DFT results

- MnGe2Br6 [C2/m, #12]: r2SCAN+U+rVV10 me*[010] 0.30 m₀, electron mass 21° off the [101] direction 0.43 m₀, electron mass 4° off the [10−1] direction 2.4 m₀
- C13H17NO3S3 [P-1, #2]: r2SCAN+rVV10 me* along a 0.71 m₀
- gunningite (ZnSO4·H2O): r2SCAN meta-GGA electron mass 6° off the [10−1] direction 0.48 m₀, me*[010] 0.51 m₀, effective electron mass m*e (∥ [101]) 0.53 m₀
- Rb3NdV2O8 (rubidium neodymium vanadium oxide) [P-3m1, #164]: r2SCAN meta-GGA effective mass of electrons in the (001) plane 1.2 m₀, electron m* (∥ c) 3.0 m₀
- Ta2Co2GaSb (tantalum cobalt gallium antimonide) [I-42d, #122]: r2SCAN meta-GGA effective mass of electrons in the (001) plane 1.4 m₀, electron m* (∥ c) 1.4 m₀
- C5H8N4O4 [Cc, #9]: r2SCAN+rVV10 electron m* (∥ c) 2.4 m₀, me*[010] 4.5 m₀
- Mg2CrI6 (magnesium chromium iodide) [C2/m, #12]: r2SCAN+U+rVV10 me*[010] 0.79 m₀, me* along a 24 m₀
- Cs6AuI2Br3 [C2/m]: r2SCAN+rVV10 electron m* (∥ c) 0.52 m₀, me*[010] 0.57 m₀, conduction-band effective mass along the bc-plane normal 23 m₀
- GdYF6 (gadolinium yttrium fluoride) [P-6, #174]: r2SCAN meta-GGA electron m* (∥ c) 21 m₀
- Li2LaAtO6 [R-3]: r2SCAN meta-GGA effective mass of electrons in the (001) plane 1.7 m₀, electron m* (∥ c) 0.92 m₀
- CsLiN2H4S2O6 [P-1, #2]: r2SCAN meta-GGA electron mass 16° off the [1−11] direction 0.52 m₀, electron mass 27° off the [110] direction 0.54 m₀, electron mass 13° off the [1−1−1] direction 0.56 m₀
- Cs3ZnI5 (cesium zinc iodide) [Pnma, #62]: r2SCAN+rVV10 me*[010] 0.36 m₀, electron m* (∥ c) 0.64 m₀, me* along a 0.73 m₀
- C14H14CdN4O4 [Iba2]: r2SCAN+rVV10 electron m* (∥ c) 5.6 m₀, me*[010] 6.2 m₀, me* along a 11 m₀
- SrLaAuO3 (strontium lanthanum gold oxide) [Cmcm, #63]: r2SCAN meta-GGA me* along a 0.39 m₀, electron m* (∥ c) 1.9 m₀
- KLi2NbSe4 (potassium lithium niobium selenide) [I-42m, #121]: r2SCAN+rVV10 effective mass of electrons in the (001) plane 2.3 m₀, electron m* (∥ c) 0.87 m₀
- Li3Mg2OsO6 (lithium magnesium osmium oxide) [C2/m, #12]: r2SCAN meta-GGA electron m* at 4° relative to the a axis 2.0 m₀, me*[010] 18 m₀, electron effective mass at 4° from c* 18 m₀
- Cs3OCl [Pnma, #62]: r2SCAN+rVV10 me*[010] 0.37 m₀, electron m* (∥ c) 0.40 m₀, me* along a 0.40 m₀
- BaCuInP2 (barium copper indium phosphide) [C2/m, #12]: r2SCAN meta-GGA me*[010] 0.19 m₀, effective electron mass at 12° to the a* axis 0.32 m₀, electron mass 12° off the c-axis 0.73 m₀
- CaHBr [Cmcm, #63]: r2SCAN+rVV10 me* along a 0.58 m₀, electron m* (∥ c) 0.60 m₀
- Sr2Cr(CO3)F5 [P21/c, #14]: r2SCAN+U electron mass 12° off the c-axis 23 m₀, me*[010] 36 m₀, effective electron mass at 12° to the a* axis 47 m₀
- Rb3ThF7 (rubidium thorium fluoride) [Cm, #8]: r2SCAN meta-GGA effective electron mass at 13° to the a* axis 0.72 m₀, conduction-band effective mass normal to that direction 0.64 m₀
- UH2I2Cl2 [C2/m]: r2SCAN+rVV10 electron effective mass at 3° from c* 7.5 m₀, me*[010] 9.1 m₀
- CoMnAlO4 [P4122]: r2SCAN+U effective mass of electrons in the (001) plane 1.5 m₀
- FeGeO3 clinopyroxene [C2/c, #15]: r2SCAN+U electron mass 5° off the c-axis 0.35 m₀, me*[010] 0.39 m₀, effective electron mass at 5° to the a* axis 0.39 m₀